hydroxylated wurtzite ZnO(0001), with 5.6 bridging OH per nm², Hf atom (bonded to 3 N and C, and to 2 O of the surface) of intact adsorbed HfCp(NMe2)3, coverage 0.92 per nm² / r2SCAN on r2SCAN+rVV10 geometries (remark: the slab has an unscreened polarization field; partly dissociated, with a bond stretched by over 18%; a bond of the surface opens) / initial-state Bader charge of Hf (no core hole) 2.48 e / Bader charge on Hf in the core-hole state, including the charge of the hole 2.47 e / ΔN<sub>Bader</sub> of the adsorbate (core-hole state minus ground state, overestimates charge transfer) 0.27
clean m-HfO<sub>2</sub>(001), surface Hf atom (bonded to 5 O, and to N of the adsorbate; 0.8 Å below the adsorbate-free surface's top heavy atom) beside intact adsorbed HNMe2, coverage 0.95 per nm² / r2SCAN on r2SCAN+rVV10 geometries (remark: the surface is metastable, as it has a lower form) / initial-state Bader charge of Hf (no core hole) 2.59 e / Bader charge on Hf in the core-hole state, including the charge of the hole 2.70 e
single interstitial Hf atom in a-NbN, relaxed from the largest voids, mean over sites / r2SCAN meta-GGA (remark: a learned potential made the glass) / Q<sub>B</sub>(Hf), relaxed site 2.00 e / Bader volume of Hf at rest 11.5 Å3 / μ(Hf) at the equilibrium site 0 μB / shortest interatomic distance from Hf after relaxation 2.13 Å
orthorhombic Hf0.5Zr0.5O2 between TiN(111) electrodes with 5.6 more O per nm², Hf atom (bonded to 5 O at 2.03 to 2.17 Å and 1 F at 2.15 Å; bonded to the added F; 3.0 Å into the orthorhombic Hf0.5Zr0.5O2 from the electrode's outer plane that the polarization points towards) at interstitial F (2.4 Å into the orthorhombic Hf0.5Zr0.5O2 from the electrode's outer plane that the polarization points towards) in a stack / r2SCAN meta-GGA (remark: one small model of the interface; the oxide has a head-to-head domain wall) / ground-state atoms-in-molecules (AIM) charge on Hf 2.49 e / number of electrons gained by the core-ionized atom in bands within ~1 eV of E<sub>F</sub> 0.53
beta-Ga<sub>2</sub>O<sub>3</sub>, C-on-O substitution adjacent to a Hf-on-Ga substitution, charge -1, on the Ga site with 6 O at 1.94 to 2.08 Å and the O site with 4 Ga at 1.87 to 2.08 Å, atom: Hf with 5 O at 2.00 to 2.25 Å and 1 C at 2.10 Å, part of the defect / r2SCAN meta-GGA / ground-state partial charge on hafnium from Bader analysis 2.52 e
bare Cu<sub>2</sub>O (111) substrate, Hf atom (in C13H17HfO; bonded to O and 10 C, and to O of the surface) of reacted Hf(MeCp)2Me(OMe) (split into C13H17HfO (on O) and CH3 (on Cu)), coverage 0.81 per nm² / r2SCAN on r2SCAN+rVV10 geometries (remark: another termination may be more stable; the surface is metastable, as it has a lower form; includes a rearrangement of the slab; other products may be lower) / initial-state Bader charge of Hf (no core hole) 2.31 e
amorphous HfO2 between Ti3AlC(001) electrodes, Hf atom (bonded to 5 O at 2.04 to 2.14 Å and 1 F at 2.28 Å; bonded to the added F; 2.9 Å into the amorphous HfO2 from the electrode's outer plane) at F on O's site (1.8 Å into the amorphous HfO2 from the electrode's outer plane) in a stack / r2SCAN meta-GGA (remark: one small model of the interface; the stack's own moments are left out) / ground-state atoms-in-molecules (AIM) charge on Hf 2.70 e / number of electrons gained by the core-ionized atom in bands within ~1 eV of E<sub>F</sub> 0.76
Si(111), with one OH on each top Si atom, Hf atom (bonded to 4 Cl, and to 2 O of the surface) of intact adsorbed HfCl4, coverage 0.87 per nm² / r2SCAN on r2SCAN+rVV10 geometries (remark: an idealized termination) / initial-state Bader charge of Hf (no core hole) 2.47 e
ordered Hf<sub>0.5</sub>Zr<sub>0.5</sub>O<sub>2</sub> [Pc], Ta-on-Hf substitution adjacent to the Hf vacancy, polar orthorhombic phase, Hf and Zr in alternate (001) planes, charge -1, atom: Hf with 6 O at 2.01 to 2.22 Å, 3.9 Å from the defect / r2SCAN meta-GGA / ground-state partial charge on hafnium from Bader analysis 2.61 e / Δq<sub>Bader</sub>(Hf) relative to the pristine bulk -0.05 e
H-covered Ru(0001) (θ = 1 ML, fcc sites), Hf atom (in C12H33HfN4, which has no bond to the surface; bonded to 4 N) of reacted Hf(NEtMe)4 (turned into C12H33HfN4 (with H from the slab, with no bond to the surface)), coverage 0.63 per nm² / r2SCAN on r2SCAN+rVV10 geometries (remark: other products may be lower; a charge-transfer final state, so the main line may lie higher) / Bader charge on Hf in the core-hole state, including the charge of the hole 2.13 e / ΔN<sub>Bader</sub> of the adsorbate (core-hole state minus ground state, overestimates charge transfer) 0.71
amorphous InGaZnO4 with 6.9 OH per nm², Hf atom (in C4H12HfN2; bonded to 2 N, and to 3 O of the surface) of the adsorbed product of the step O-H* + O-Hf(NMe2)3* → (O)2Hf(NMe2)2* + HNMe2 (earlier: Hf(NMe2)4 binds at O-H and loses NMe2 as HNMe2), coverage 0.86 per nm² / r2SCAN on r2SCAN+rVV10 geometries (remark: one small patch, and a learned potential made the glass; the surface is metastable, as it has a lower form; the product may have lower forms) / initial-state Bader charge of Hf (no core hole) 2.48 e / Bader charge on Hf in the core-hole state, including the charge of the hole 2.56 e / ΔN<sub>Bader</sub> of the adsorbate (core-hole state minus ground state, overestimates charge transfer) 0.55
bare anatase TiO2(101), Hf atom (bonded to 4 Cl, and to 3 O of the surface) of intact adsorbed HfCl4, coverage 0.86 per nm² / r2SCAN on r2SCAN+rVV10 geometries / initial-state Bader charge of Hf (no core hole) 2.50 e / Bader charge on Hf in the core-hole state, including the charge of the hole 2.54 e / ΔN<sub>Bader</sub> of the adsorbate (core-hole state minus ground state, overestimates charge transfer) 0.42